{"formula": "(100) ScF₃ at the fivefold site", "case": "ligand transfer F* + CCl4 → Cl* + CFCl3, which hands Cl to a top Sc atom (originally bonded to 5 F), A = 1.62 nm² per surface cell", "xc": "RPBE//r²SCAN+rVV10", "remark": "r2SCAN+rVV10 missed its lab check on barriers; the saddle may be that of another motion", "activation barrier (from the adsorbed state) [eV]": 0.74, "transition-state energy (relative to the separated reactants) [eV]": 0.93, "reverse barrier (from the adsorbed products) [eV]": 0.16, "overall barrier (largest rise from any state to a later one, desorption included) [eV]": 0.93}
{"formula": "the reaction CH3OH* → CH3* + OH* on Ru(10-15) precovered with 1.2 chd per nm²", "case": "1.69 nm² cell, chd: 1,3-cyclohexadiene", "xc": "harmonic transition-state theory on rev-vdW-DF2", "remark": "this method missed its lab check on clean surfaces' barriers", "log10 of the forward rate constant in s⁻¹ (200 °C)": -0.8, "log10 of the forward rate constant in s⁻¹ (300 °C)": 1.7, "log10 of the forward rate constant in s⁻¹ (400 °C)": 3.5, "log10 of the backward rate constant in s⁻¹ (300 °C, per site at unit coverages)": -9.8, "log10 of the reaction probability per collision from the gas (300 °C, if the layer doesn't block it)": -7.8}
{"formula": "HfO2", "sg": "Pca21", "case": "Ti on Hf's site next to Zr on Hf's site, charge -2, spin 1, about C1 symmetry, nucleus: O with 1 Zr at 2.03 Å, 1 Hf at 2.04 Å and 1 Ti at 2.15 Å, 2.15 Å from the atom with the most spin", "xc": "HSE06", "remark": "the electron may be partly the host's own", "principal ¹⁷O hyperfine value (smallest in size) [MHz]": 3.27, "principal ¹⁷O hyperfine value (middle in size) [MHz]": 3.85, "principal ¹⁷O hyperfine value (largest in size) [MHz]": 4.28, "core-polarization part of the isotropic ¹⁷O hyperfine coupling [MHz]": -0.29}
{"formula": "tetragonal (P42/nmc) HfO2 with C on 1.56% of the anion sites and compensating vacancies on 1.56% of the O sites", "case": "stress-free, Hf32CO62 cell", "xc": "r²SCAN+rVV10", "remark": "the tetragonal cell is distorted, and is tetragonal only on average; the cell is held, and may deform if free; the atoms moved further after the cell was relaxed, which leaves some stress", "effective polar phonon frequency [cm-1]": 220}
{"formula": "TaN", "sg": "Fm-3m", "case": "(110) surface, 15.5 Å slab, a cut that shares one atomic plane's atoms between the two sides, with N outermost on one side and Ta on the other, reconstructed in a cell of 3.11 × 8.79 Å, on the side cut with N outermost, for the outermost N atom", "xc": "r²SCAN", "remark": "in r2SCAN the structure is unstable, or nearly so, even before it's strained; may depend on the slab's thickness; r2SCAN probably overstates the clean faces' magnetism; the clean faces are a reconstruction, which may need heat to form; the slab may have begun to change phase, so it may depend on the thickness; the slab has begun to turn into another phase", "Bader charge [e]": -1.36, "shortest N-Ta distance [Å]": 1.888}
{"formula": "SiH₂I₂* → SiH₂I* + I* on the Si-terminated C54 TiSi₂(111) surface with 5.9 I/nm² preadsorbed", "case": "lateral cell area: 1.36 nm²", "xc": "RPBE//rev-vdW-DF2", "remark": "the layer has a lower arrangement that the search missed; the surface itself rearranges; the reactant is unbound in this method, so this means little", "activation barrier from the adsorbed reactant [eV]": 2.13}
{"formula": "dissociation of adsorbed CH₂N into adsorbed CH₂ and N on the Si/Ti-terminated Ti₅Si₃(0001) surface", "xc": "r²SCAN+rVV10//rev-vdW-DF2", "remark": "the same calculation in rev-vdW-DF2 missed its lab check; run without spin, with rev-vdW-DF2's change with spin added; the program warned about an electronic state", "activation barrier from the adsorbed reactant [eV]": 1.07}
{"formula": "fluorinated α-Al₂O₃(1-102) bearing 8.2 terminal F and 8.2 bridging F per nm²", "case": "Hf atom (in Cl3Hf; bonded to 3 Cl, and to 2 F of the surface) of reacted HfCl4 (split into Cl3Hf (on F) and Cl (on Al)), surface coverage 0.82 nm⁻²", "xc": "HSE06 ΔSCF on r²SCAN+rVV10 geometries", "remark": "not checked against measurements; the surface is metastable, as it has a lower form; other products may be lower; less sure for a transition metal in a compound", "core-level Hf 4f7/2 binding-energy shift (relative to Hf bonded to 4 Cl in gaseous HfCl4) [eV]": 2.06}
{"formula": "sulfur substituting for silicon with added hydrogen close to the interface between Si₃N₄ and Si(001)", "case": "3.3 Å on the silicon side of interface no. 1", "xc": "HISS", "remark": "one site in one model; not checked against measurements", "binding energy (positive if bound) relative to a free H atom (charge +2 before and after) [eV]": 1.08, "binding energy (positive if bound) relative to a free H atom (charge +1 before and after) [eV]": 2.80, "binding energy (positive if bound) relative to a free H atom (Fermi level at the VBM of Si) [eV]": 1.65, "binding energy (positive if bound) relative to a free H atom (Fermi level at mid-gap of Si) [eV]": 2.35}
{"formula": "amorphous indium gallium zinc oxide with an atomic ratio of In:Ga:Zn = 1:4:1", "case": "In atom (bonded to 5 O; 3.98 Å from the defect) at interstitial H (charge -1; as H on metal; nearest metals In at 1.9 Å, Ga at 1.9 Å, Zn at 2.6 Å, Ga at 2.8 Å and Zn at 3.1 Å)", "xc": "r²SCAN", "remark": "not checked against measurements; a learned potential made the glass; usually not the lowest form at this charge; includes a lasting rearrangement of the glass; without the cell's charged background, about 0.2 eV higher per unit of positive charge; with the core hole its sign may differ", "initial-state In 1s binding-energy shift (relative to its element's mean in the defect-free film) [eV]": -0.41, "initial-state In 1s binding-energy shift (relative to the same atom without the defect) [eV]": 0.03}
{"formula": "Ga7AlAs8", "sg": "F-43m", "case": "Zr on Ga's site, an ordered alloy, on the 24g site with 4 As neighbours at a mean 2.46 Å", "xc": "DD-RSH-CAM", "remark": "this method missed its lab check on levels", "zero phonon line (hole capture at charge 0) [eV]": 1.14, "relaxation energy (hole capture at charge 0) [eV]": 0.09, "emission peak if radiative (hole capture at charge 0) [eV]": 1.05, "emission width at 300 K (hole capture at charge 0) [eV]": 0.16}
{"formula": "cubic GaAs", "case": "vacancy–beryllium complex (v_Ga–Be_Ga), total spin moment of 0 μB in the 0 charge state and 1 μB in the -1 charge state, with a metastable structure in the -1 charge state", "xc": "HSE06", "remark": "the same atoms are lower as another defect; the spin is unsure; may be a broken-symmetry spin state", "mass-weighted displacement ΔQ between the charge states (0/-1) [amu^½ Å]": 4.57, "largest displacement of an atom between the charge states (0/-1) [Å]": 0.34}
{"formula": "clean Ge(001) 2×1", "case": "reaction In (adatom) + Ge (top layer) → In (top layer) + Ge (adatom) (an adatom's exchange into the top layer), lateral cell area of 2.56 nm²", "xc": "r²SCAN+rVV10", "remark": "not checked against measurements; may be too high, as neighbouring dimers tilt alike at a saddle", "activation barrier [eV]": 1.26, "reverse barrier [eV]": 0.91}
{"formula": "V_O near the SiO₂/relaxed Si₀.₂₅Ge₀.₇₅(001) interface", "case": "d = 1.5 Å from interface 1 into a-SiO₂, local coordination 2 × Si", "xc": "HSE06", "remark": "one site in one model; one charge is only metastable; not converged with the cell's size; this method missed its lab check; includes rebonding", "mass-weighted displacement ΔQ between the charge states (+2/0) [amu^½ Å]": 10.4}
{"formula": "bulk InSb (F-43m) in which 6.25% of the indium sites are occupied by carbon (impurity density 9.0×10²⁰ cm⁻³)", "case": "periodic doping, neutral charge state, lattice vectors held at pristine r2SCAN+rVV10 values, SOC off", "xc": "HSE06 on r²SCAN geometries", "remark": "not checked against measurements; unreliable, as the coarse k-mesh may polarize the carriers falsely; its carriers are neither clearly free nor bound", "magnetic moment per dopant [μB]": 0.50, "magnetic moment on C [μB]": 0.05, "magnetic moment on C's neighbors [μB]": 0.15}
{"formula": "bare wurtzite ZnO(10-10)", "case": "ordered monolayer of the carboxylic acid C5H10O2 (R-COOH → RCOO* + H*, R = butyl, H* on a surface anion), 3.98 molecules per nm², 2 per cell", "xc": "BEEF-vdW on rev-vdW-DF2 geometries", "remark": "not checked against measurements", "reaction energy per molecule (from the uncoated surface and the gas, negative if favourable) [eV]": -2.12}